Calculated properties

Q: What does r²SCAN+rVV10 give for CaCl6HgMg (P-31c, trigonal)?
A: The calculated lowest direct bandgap including spin-orbit interaction is 3.51 eV.

Q: What does r²SCAN give for Bi6NbO12 (R-3, rhombohedral)?
A: The average Bi Bader charge is 1.99 e, the average Nb Bader charge is 2.86 e and the average O Bader charge is -1.23 e.